Calculated properties

short-circuited Cu(111)/wurtzite Ga0.67Sc0.33N(0001)/Cu(111) capacitor, 8 cation planes, zigzag-chain ordered alloy of the minority cation, fcc Cu clamped to the film's in-plane lattice parameter, abrupt single-domain supercell, at the interface facing the tail of P
functional: r²SCAN+rVV10
remark: not checked against measurements
number of contacts per unit area between film N and electrode Cu atoms: 16.4 per nm²
shortest N(film)–Cu(electrode) distance: 1.94 Å
interatomic distance averaged over N(film)···Cu(electrode) contacts: 2.15 Å
number of contacts per unit area between film Ga and electrode Cu atoms: 12.9 per nm²
shortest Ga(film)–Cu(electrode) distance: 2.67 Å
interatomic distance averaged over Ga(film)···Cu(electrode) contacts: 2.84 Å